When a parallel bilayer of CdI2-type ZnCl2 midway between AbC AbC and AbC BcA stacking (sites lettered from the bottom, anions in capitals) is calculated with r2SCAN+rVV10 (remark: not checked against measurements), the total energy referenced to the AbC AbC stacking order is 9.64 meV per unit cell and the interlayer spacing d (between the facing atomic planes) is 3.194 Å. When an O atom (bonded to 3 In and 1 Zn at 1.98 to 2.48 Å) in In-Zn-O in the amorphous phase (In:Zn at. ratio 1:1) (undefected host, quenched structure no. 7) is calculated with r2SCAN (remark: such values missed their lab check; a learned potential made the glass), the ¹⁷O quadrupole coupling constant (C_Q) is -1.49 MHz and the ηQ is 0.38. When the reaction Hf* + 4 F* + 2 HCl(g) → Hf vacancy + HfF2Cl2(g) + 2 HF(g) at a top Hf atom (originally bonded to 6 F; already out on the surface, 6.3 Å from its lattice site) on fluorinated monoclinic HfO2(-111), with 18.3 F per nm² (in a rebuilt form of the surface, 1.31 nm² cell) is calculated with rev-vdW-DF2//r2SCAN+rVV10 (remark: r2SCAN+rVV10 missed its lab check on which materials etch; the surface has many rebuilt forms, and lower ones may exist; the surface is metastable, as it has a lower form), the energy of the overall reaction per atom removed is 2.43 eV. We ran transition-state theory on ωB97M-V//r2SCAN+rVV10 on the reaction NH3(g) + H* → NH2* + H2(g) (exchange with a surface group; the two bonds swap partners) at a surface Si atom on H-saturated 3C-SiC(001) (2×1) surface (A = 1.52 nm² per surface cell) (remark: not checked against measurements) and found that its log10 of the reaction rate per free site in s⁻¹ from the gas at 1 Torr and 1100 °C is -3.5, its log10 of the reaction rate per free site in s⁻¹ from the gas at 1 Torr and 1350 °C is -2.6 and its log10 of the reaction rate per free site in s⁻¹ from the gas at 1 Torr and 1600 °C is -1.9. We ran harmonic transition-state theory on RPBE//rev-vdW-DF2 on the surface reaction SiCl₄* → SiCl₃* + Cl* on silicon-terminated tetragonal MoSi₂(112) precovered with 4.0 N(CH₃)₂/nm² (in-plane cell area 1.24 nm²) (remark: the barrier may be too low, as DFT didn't follow the whole path; may be too fast, as any rise to the separated fragments isn't counted) and found that its common logarithm of the reaction probability per surface collision from the gas phase at 300 °C, layer blocking not included is -15.5. We ran HISS on a Si dangling bond with three N back-bonds plus an added S atom near the interface between SiO₂ and Si₃N₄ (within non-crystalline Si₃N₄, 6.8 Å from interface no. 1) (remark: one site in one model; one charge is only metastable; the glass itself may hold the carrier; a lower structure may be missing; the passivant doesn't stay bonded at the defect; the defect moves or rebonds away from this site; its rebonding leaves an atom further out short of a bond; the same calculation in HSE06 missed its lab check) and found that its +4/+3 CTL referenced to the VBM of amorphous Si₃N₄ is -0.03 eV. We ran r2SCAN on O diffusion along the Ir(111)/Si-terminated 3C-SiC(111) coincidence interface (4:3 heterointerface supercell, azimuthal angle 30°, misfit strain of 1.9% and 1.9% accommodated in SiC) (remark: this method missed its lab check; an idealized interface) and found that its E_seg relative to the most stable bulk Ir site (negative = bound) is -2.44 eV. When a vacancy on the Al sublattice neighboring a N-on-O substitution in theta-Al₂O₃ (charge +1, spin 1/2, on the Al site with 4 O at a mean 1.77 Å and the O site with 3 Al at a mean 1.83 Å, about C1 symmetry, nucleus: O with 4 Al at 1.87 to 2.00 Å, 2.34 Å from the atom with the most spin) is calculated with HSE06, the smallest-magnitude principal value of the ¹⁷O hyperfine tensor is -6.87 MHz, the intermediate-magnitude principal value of the ¹⁷O hyperfine tensor is -6.99 MHz, the principal component of A(¹⁷O) with the largest absolute value is -20.1 MHz and the core spin-polarisation contribution to A_iso(¹⁷O) is 3.10 MHz. We ran PBEsol on HSE06 geometries on a Fe-on-La substitution in A-type La₂O₃ (charge +3, spin 2, about C1 symmetry, nucleus: La with 7 O at 2.32 to 2.79 Å, 3.44 Å from the atom with the most spin) (remark: this charge is never the stable one; a lower, rearranged state exists; not a gapped ground state in this method) and found that its Voronoi spin population of the atom is 0.009 electrons. We ran HSE06-D3(BJ)//r2SCAN+rVV10 on the reaction SiH3* → SiH2* + H* (decomposition of an adsorbed fragment; the group's H moves to a surface Si atom that is two bonds from its site) at the two atoms of one dimer (Si-SiH3 and Si-H) on otherwise clean Si(001)-2×1 at ε∥ = +3.0% (A = 2.51 nm² per surface cell) (remark: r2SCAN+rVV10 missed its lab check on barriers; a bare dimer is flat rather than buckled in some state; a spin crossing wasn't calculated; on this stretched face a flat dimer may be lower) and found that its forward barrier, highest climb from a minimum to a saddle point is 0.99 eV. We ran r2SCAN on an O atom (bonded to 2 In and 2 Zn; 3.62 Å from the defect) at an O vacancy holding one H (charge -1; as H on metal; the missing O was bonded to 1 In and 3 Zn; nearest metals Zn at 1.8 Å, Zn at 2.0 Å, Zn at 2.2 Å, In at 2.7 Å and Zn at 3.0 Å) in In-Zn-O in the amorphous phase (In:Zn at. ratio 1:5) (remark: such values missed their lab check; a learned potential made the glass; it may ionize in a larger cell; metals trap two of the electrons, and in HSE06 such forms are almost never as stable as charge +1; includes a lasting rearrangement of the glass; the sign means little, as η is near 1) and found that its ¹⁷O quadrupole coupling constant (C_Q) is 1.63 MHz and its ηQ is 0.95. We ran r2SCAN+rVV10 on a Cl atom (bonded to Al; accepting 2 H bonds from N) of intact adsorbed AlMe2Cl on AlN(101̄0) with coadsorbed NH₂ and H, one on each first-layer Al and N atom, respectively (areal coverage of 1.08 per square nanometer) and found that its d(Cl–Al) is 2.22 Å, its length of the shortest hydrogen bond accepted from N (H to acceptor) is 2.35 Å and its height relative to the topmost heavy atom of the surface before adsorption is 1.3 Å. When a Zn atom (neighbours O at 1.90, 1.94 and 2.01 Å; nearest metal Ga at 2.86 Å; 1.89 Å from the defect) at an O vacancy holding one H (charge 0; as H on metal; the missing O was bonded to 1 Ga and 2 Zn; nearest metals Ga at 1.6 Å, Zn at 1.9 Å, Zn at 1.9 Å, Zn at 2.9 Å and Ga at 3.2 Å) in amorphous Ga-Zn oxide (Ga:Zn = 1:5) is calculated with LAK on r2SCAN geometries (remark: not checked against measurements; a learned potential made the glass; it may ionize in a larger cell; the isotropic part lacks core polarization; this form is never the stable one in HSE06), the contact hyperfine coupling to the Zn-67 nucleus is 116 MHz, the principal ⁶⁷Zn HFCC (smallest in magnitude) is 107 MHz, the ⁶⁷Zn HFC tensor principal value of intermediate magnitude is 109 MHz and the principal value of A(⁶⁷Zn) with the largest magnitude is 131 MHz. We ran HSE06 on r2SCAN geometries on an In atom (bonded to 5 O; to 6 O without the defect; 2.41 Å from the defect) at an O vacancy (charge 0; the missing O was bonded to 1 In and 2 Ga; nearest metals Ga at 1.3 Å, Ga at 1.8 Å, In at 2.4 Å, Ga at 3.3 Å and Ga at 3.6 Å) in In-Ga-O in the amorphous phase (In:Ga at. ratio 1:5) (remark: such values missed their lab check, which had only other elements; a learned potential made the glass) and found that its ¹¹⁵In quadrupolar coupling constant C_Q is -262 MHz. We ran RPBE on Co diffusion along the (101̄2)[12̄10] symmetric tilt grain boundary in hcp Ru (remark: the same calculation in r2SCAN missed its lab check) and found that its energy of Co in the substitutional position above its ground-state configuration there is 0.00 eV, its relative stability of the Co_Ru–V_Ru pair (energy above the most stable Co state there) is 1.42 eV and its ΔE_int for Co (interstitial or interstitialcy, relative to the most stable Co state there) is 2.93 eV. When substitutional Ga on the Al site near the interface of Al₂O₃ on cation-terminated In₀.₅Ga₀.₅As(001) (6.0 Å into the amorphous Al2O3 from interface 2, the lower cation-terminated (001) face of In0.5Ga0.5As against Al2O3, at a site bonded to 5 O, Fermi level at the VBM of In0.5Ga0.5As, against α-Ga and fcc Al) is calculated with r2SCAN (remark: one site in one model; not checked against measurements), the defect formation energy in charge state 0 is 2.99 eV. We ran r2SCAN+rVV10 on the reaction In-O + H2 → In-H + H-O of one molecule with one In-O bond in In₂O₃ in the amorphous state (one typical site: 2.23 Å bond, attacked In with 6 O neighbors, leaving O with 4 In neighbors, angles to the bond 101°, 103° and 114°) (remark: barely checked against measurements; a learned potential made the glass; other bonds change too; probably about 0.2 eV too low, to judge by coupled cluster on molecules; the search is unsure in glasses with a metal; reducing the cations instead may be far more favourable) and found that its energy barrier relative to the most stable pre-reaction complex at the bond is 0.57 eV. When an additional Ar atom in a-Ti₃₅Al₁₅N₅₀ (averaged over supercells, no ZPE correction) is calculated with r2SCAN (remark: not checked against measurements; a site's energy may be too low, if the glass itself settled; a cell of the glass isn't fully settled; the settled glass's own saddles weren't calculated, which makes the barrier unsure; a most stable site has a host atom moved to another place, and a lower one may have been missed; an unconverged hop may be higher; the glass itself settled at a site, which makes this unsure; for H in metallic glasses such barriers are mostly above the measured ones; a learned potential made the glass), the Ea for diffusion is 4.93 eV. We ran PBEsol on r2SCAN geometries on a Ga-on-Si substitution in Mo₃Si (molybdenum silicide) in Pm3̄n (remark: not checked against measurements) and found that its solution energy of Ga relative to bulk Ga and bulk Si is 0.65 eV. We ran r2SCAN on an O atom (bonded to 2 Ga and 1 Zn at 1.84 to 1.97 Å) in Ga-Zn-O in the amorphous phase (Ga:Zn at. ratio 1:2) (undefected host, quenched structure no. 6) (remark: such values missed their lab check; a learned potential made the glass) and found that its ¹⁷O quadrupole coupling constant (C_Q) is 5.71 MHz and its ηQ is 0.42. We ran r2SCAN+rVV10 on a slab model of the orthorhombic Pca21 HfO₂ (100) surface (free-standing, 6 cation layers) (polar axis c, 1×2 cell, bare, doped with 1 Y for Hf and 1 interstitial H per 51 Å² cell, dopants in the middle layers) (remark: not checked against measurements; the doped film is only metastable; the k-mesh can miss a band edge) and found that its IE (higher-E_vac face) is 7.67 eV, its ionization energy of the surface with the lower vacuum level is 7.43 eV, its EA (higher-vacuum-level surface) is 3.50 eV, its EA (lower-vacuum-level face) is 3.25 eV and its calculated E_gap (counting any surface states) is 4.17 eV. We ran optB88-vdW//rev-vdW-DF2 on the reaction SiHCl3* → SiHCl2* + Cl* on Si-terminated C54-TiSi2(111) precovered with 3.9 (Cp) per nm² (in-plane cell area 1.82 nm²) (remark: the same calculation in rev-vdW-DF2 missed its lab check on clean surfaces' barriers; the layer has a lower arrangement that the search missed; the clean surface's cell may differ in width) and found that its transition-state destabilization relative to the clean surface, both energies referenced to the gas (positive = less stable) is 1.22 eV. When a Bi-on-Al substitution in AuAl₂ intermetallic in Fm3̄m is calculated with r2SCAN (remark: not checked against measurements), the solution energy of Bi relative to bulk Bi and bulk Al is 1.99 eV. When the reaction CoBr* + Cl* → CoClBr(g) at the added Co atom (originally bonded to 4 Cl) on CoCl₂(101̄4) with a single CoCl₂ unit added (surface area of 1.49 nm² per cell) is calculated with RPBE//r2SCAN+rVV10 (remark: not checked against measurements; its electronic state is in doubt), the energy change on desorption of the etch product is 0.33 eV.